Simulation summary

K4Au4SnSi in C2 | PET-MAD-S 1.6 (machine-learned potential) | volume 28 Å³/atom
PbZn5S4Te2 in R3 | DFT (r2SCAN) | volume 25 Å³/atom
AlAu in P2₁/m, monoclinic, +1% uniaxial deformation along [001] | DFT (r2SCAN) | density of states within about 0.2 eV of the Fermi level 0.220 states/eV per atom
Sn₂Si₂CGe₃ in Cmm2, orthorhombic | DFT (r2SCAN) | lattice constant a 7.698 Å | lattice constant b 7.891 Å | lattice constant c 5.603 Å | density 5.108 g/cm³ | mean distance to the nearest neighbour 2.234 Å | shortest distance from Sn to its first shell of neighbours 2.311 Å
SnLi₃ in Fm3̄m, cubic | DFT-PBEsol | bulk modulus 31 GPa
ScCaSb₂ in I4/mmm, tetragonal | LDA (VWN) | density of states within about 0.2 eV of the Fermi level 0.786 states/eV per atom
CaSrF₄ in P4/mmm, tetragonal, -3% biaxial strain parallel to (001) | HSE06+BSE | binding energy of the lowest direct exciton 1.349 eV | energy of the lowest bright exciton 7.860 eV | refractive index at 589 nm with excitons 1.539
Sn₂Ge₁₃Si in P3m1, trigonal | PET-OMAD-S (machine-learned potential) | volume 24 Å³/atom